Calculated properties

| crystal | system | functional | remark | +5/+4 CTL referenced to the VBM of amorphous In2O3 [eV] |
|---|---|---|---|---|
| oxygen vacancy with incorporated nitrogen near the interface between amorphous HfO2 and the amorphous In2O3 beneath it | z = 2.4 Å into amorphous In2O3, with z = 0 at interface 1 | TASK | one site in one model; the glass itself may hold the carrier; includes a wider rearrangement of the stack; the same calculation in HSE06 missed its lab check | 1.08 |